With PET-OMat-S (machine-learned potential), we obtain for Nb2CN (P-3m1) (-1% biaxial strain in the (0001) plane) a strain energy Es of 4.042 meV atom⁻¹ and a direction-averaged in-plane stress σip (positive for tension) of -5.938 GPa.
With PET-OMAD-S (machine-learned potential), we obtain for Co2 In1 Sb1 (C2/m) (-4.5% biaxial strain in the (100) plane) a strain energy Es of 46.92 meV atom⁻¹ and a direction-averaged in-plane stress σip (positive for tension) of -9.152 GPa.
With PBE+D3(BJ), we obtain for In6 S1 Se2 Te3 (Cm) (+2.25% shear strain between [010] and [001]) a strain energy Es of 0.435 meV atom⁻¹ and a shear stress τ of 0.197 GPa.
Calculations on In4Al2As3Sb3 (P3m1) (+1.6% uniaxial strain along [11-20], other dimensions held) with PET-OMat-S (machine-learned potential) yield a strain energy Es of 1.890 meV atom⁻¹ and a σ_uniaxial (tensile > 0) of 1.227 GPa.
Calculations on orthorhombic perovskite SrSnO3 (Pnma) (-1% uniaxial strain along [010]) with rigid-ion Morse (force field) yield a strain energy Es of 0.882 meV atom⁻¹ and a σ_uniaxial (tensile > 0) of -2.131 GPa.
Calculations on zinc-blende AlP (F-43m) (+3% biaxial strain in the (111) plane) with GFN1-xTB (tight binding) yield a strain energy Es of 16.36 meV atom⁻¹ and a direction-averaged in-plane stress σip (positive for tension) of 3.943 GPa.
Calculations on TiVSi4 (P2/c) (+2% uniaxial strain along [100], other dimensions held) with CHGNet 0.3.0 (machine-learned potential) yield a strain energy Es of 2.783 meV atom⁻¹ and a σ_uniaxial (tensile > 0) of 3.151 GPa.
With PET-OMAD-S (machine-learned potential), we obtain for rock-salt BaS (+1% uniaxial strain along [110]) a strain energy Es of 0.491 meV atom⁻¹ and a σ_uniaxial (tensile > 0) of 0.500 GPa.
With MACE-MPA-0 (machine-learned potential), we obtain for Ge1 Mn1 (P213) (+1.5% biaxial strain in the (001) plane, other dimensions held) a strain energy Es of 5.235 meV atom⁻¹ and a direction-averaged in-plane stress σip (positive for tension) of 3.998 GPa.
Calculations on SnSSe (C2/m) (-1% uniaxial strain along [010]) with PET-OMat-S+D3(BJ) (machine-learned potential) yield a strain energy Es of 0.706 meV atom⁻¹ and a σ_uniaxial (tensile > 0) of -0.967 GPa.
With PET-OMat-S (machine-learned potential), we obtain for Al1 La2 Lu1 O6 (C2/m) (-3.6% uniaxial strain along [010]) a strain energy Es of 11.41 meV atom⁻¹ and a σ_uniaxial (tensile > 0) of -7.944 GPa.
With PBE+D3(BJ), we obtain for Ga2 Se3 Te1 Tl2 (P3m1) (+2.4% uniaxial strain along [11-20], other dimensions held) a strain energy Es of 2.680 meV atom⁻¹ and a σ_uniaxial (tensile > 0) of 1.342 GPa.
With DFT (r2SCAN), we obtain for Pb2SSe (C2/m) (+3% biaxial strain in the (001) plane) a strain energy Es of 15.22 meV atom⁻¹ and a direction-averaged in-plane stress σip (positive for tension) of 2.838 GPa.
Calculations on ordered ZnSe0.5S0.5 (P3m1) (+2% uniaxial strain along [11-20], other dimensions held) with PET-OMat-S (machine-learned potential) yield a strain energy Es of 2.776 meV atom⁻¹ and a σ_uniaxial (tensile > 0) of 1.977 GPa.
With SevenNet-l3i5 (machine-learned potential), we obtain for Mn1 O2 Zn1 (P3m1) (+1.5% biaxial strain in the (0001) plane) a strain energy Es of 2.303 meV atom⁻¹ and a direction-averaged in-plane stress σip (positive for tension) of 1.833 GPa.
Calculations on CsKSiF6 (F-43m) (+1.5% uniaxial strain along [110]) with DFT (PBEsol) yield a strain energy Es of 0.040 meV atom⁻¹ and a σ_uniaxial (tensile > 0) of 0.228 GPa.
With PET-OMat-S (machine-learned potential), we obtain for Fe2CoNi (P-6m2) (+1% biaxial strain in the (11-20) plane) a strain energy Es of 2.348 meV atom⁻¹ and a direction-averaged in-plane stress σip (positive for tension) of 3.490 GPa.
With DFT (PBEsol), we obtain for Ba1 O6 Sr1 Ti2 (Fm-3m) (-0.75% biaxial strain in the (001) plane) a strain energy Es of 1.682 meV atom⁻¹ and a direction-averaged in-plane stress σip (positive for tension) of -2.882 GPa.
With PET-OMat-S (machine-learned potential), we obtain for Co2 O4 Pd1 Pt1 (C2/m) (+3% uniaxial strain along [001], other dimensions held) a strain energy Es of 7.838 meV atom⁻¹ and a σ_uniaxial (tensile > 0) of 7.710 GPa.
With GFN1-xTB (tight binding), we obtain for Ge5Sn (P2/m) (+2.4% biaxial strain in the (001) plane, other dimensions held) a strain energy Es of 13.02 meV atom⁻¹ and a direction-averaged in-plane stress σip (positive for tension) of 3.235 GPa.
Calculations on Mo1 S3 Se1 W1 (P3m1) (-4.5% biaxial strain in the (0001) plane) with SevenNet-l3i5+D3(BJ) (machine-learned potential) yield a strain energy Es of 62.95 meV atom⁻¹ and a direction-averaged in-plane stress σip (positive for tension) of -13.46 GPa.
Calculations on sphalerite-type CdTe (-1.5% biaxial strain in the (001) plane) with DFT (LDA) yield a strain energy Es of 2.144 meV atom⁻¹ and a direction-averaged in-plane stress σip (positive for tension) of -0.687 GPa.
Calculations on a two-dimensional structure of Al4 S1 Se2 Te1 (+1.5% biaxial strain in its plane) with PBE+D3(BJ) yield a strain energy Es of 3.864 meV atom⁻¹ and an average in-plane stress (tensile positive) of 1.260 N/m.
With PET-OMat-S (machine-learned potential), we obtain for Fe1 Ga4 Mn1 O8 (F-43m) (-3.6% uniaxial strain along [110], other dimensions held) (remark: not the ground state) a strain energy Es of 12.47 meV atom⁻¹ and a σ_uniaxial (tensile > 0) of -10.14 GPa.